First-principles data

Compound & Symmetry & Method & Result & measured \\
\hline
Li2PbGeS3Se & Cm & HSE & mean distance from the Pb site to its 8 nearest neighbours 3.193 Å & - \\
zincblende beryllium sulfide & - & HSE & calculated band gap 4.07 eV & band gap 5.5 eV \\